Calculated properties

DFT (PBEsol) predicts that the band of the antisymmetric Hf-N stretch of N bonded to two C and Hf (mixed with the rock of CH3 bonded to N; symmetric N-C stretch of CH3 bonded to N; one mode per cell) at the reacting site after the step La-O-H* + Hf(NMe2)4 → La-O-Hf(NMe2)3* + HNMe2 (earlier: LaCp3 binds at O-H and loses Cp as CpH, then H2O replaces the grafted group's Cp with OH, releasing CpH (twice)) on (101)-oriented alpha-cristobalite SiO2 with 4.9 Q3 Si-OH surface sites per nm² (lateral cell size 1.6 nm²) (remark: such values missed their lab check in r2SCAN+rVV10; another conformer than in r2SCAN+rVV10; other bonds also changed, which the equation doesn't show; the product may have lower forms) has a harmonic wavenumber of 524 cm-1.